{"formula": "In4Ga2P3As3", "sg": "Cm", "xc": "PET-OMat-S+D3(BJ) (machine-learned potential)", "E_form [eV/atom]": -0.20}
{"formula": "orthorhombic CrTiHfN3", "sg": "Imm2, #44", "xc": "optB88-vdW", "remark": "doubtful: it includes the strain energy of another functional's geometry", "E_form [eV/atom]": -1.70}
{"formula": "rhombohedral CdMnSeTe", "sg": "R3m, #160", "xc": "DFT (PBE)", "remark": "not the ground state; doubtful: it includes the strain energy of another functional's geometry", "E_form [eV/atom]": -0.43}
{"formula": "rhombohedral Hg5Se2Te3", "sg": "R3m, #160", "xc": "PET-MAD-S 1.6 (machine-learned potential)", "E_form [eV/atom]": -0.22}
{"formula": "BaPb", "sg": "Cmcm", "xc": "DFT (PBEsol)", "remark": "doubtful: it includes the strain energy of another functional's geometry", "E_form [eV/atom]": -0.62, "expt.": "formation enthalpy = -0.781 eV/atom (298 K)"}
{"formula": "monoclinic Nb3AsP2", "sg": "Cm, #8", "xc": "MACE-MPA-0 (machine-learned potential)", "E_form [eV/atom]": -0.87}
{"formula": "monoclinic Ag2ZnSiO4", "sg": "Pc, #7", "xc": "MACE-MPA-0+D3(BJ) (machine-learned potential)", "E_form [eV/atom]": -1.56}
{"formula": "trigonal LaYScTl9", "sg": "P3m1, #156", "xc": "DFT-LDA", "remark": "doubtful: it includes the strain energy of another functional's geometry", "E_form [eV/atom]": -0.32}
{"formula": "rhombohedral GeSb2SeTe3", "sg": "R3m, #160", "case": "ultrathin sheet, thickness 1 layer", "xc": "rVV10", "remark": "doubtful: it includes the strain energy of another functional's geometry", "E_form [eV/atom]": -0.04}
{"formula": "monoclinic TiGeSi2O8", "sg": "C2, #5", "xc": "MACE-MPA-0 (machine-learned potential)", "E_form [eV/atom]": -2.71}
{"formula": "Pb5S4Se", "sg": "R-3m", "xc": "DFT (PBEsol)", "E_form [eV/atom]": -0.55}
{"formula": "triclinic ScIn2Ga3Al6P12", "sg": "P1, #1", "xc": "PET-OMat-S (machine-learned potential)", "E_form [eV/atom]": -0.51}
{"formula": "monoclinic CoPtNiAl3", "sg": "C2/m, #12", "xc": "MACE-MPA-0 (machine-learned potential)", "E_form [eV/atom]": -0.72}
{"formula": "AlGa3O6", "sg": "Cm", "xc": "LAK", "remark": "doubtful: it includes the strain energy of another functional's geometry", "E_form [eV/atom]": -2.48}
{"formula": "AgBiS2", "sg": "R-3m", "xc": "DFT (PBEsol)", "E_form [eV/atom]": -0.20, "expt.": "AgBiS2 (phase not stated): formation enthalpy = -118.6 kJ/mol, or -0.3073 eV/atom (298 K, EMF)"}
{"formula": "monoclinic ScInSi2O7", "sg": "C2, #5", "xc": "r2SCAN meta-GGA", "remark": "doubtful: it includes the strain energy of another functional's geometry", "E_form [eV/atom]": -3.00}